Compound, Symmetry, Functional, Remark, Mixing energy relative to PdCu and PtCu in the Pm-3m structure [meV per atom]
cubic Pd3PtCu4, Im-3m, r2SCAN+SOC, -, -11.53
PdPt3Cu4, Im-3m, HSE12s, doubtful: it includes the strain energy of another functional's geometry, -4.287
tetragonal PdPtCu2, P4/mmm, DFT-PBEsol, doubtful: the cell and its end members may not have kept one structure, -11.56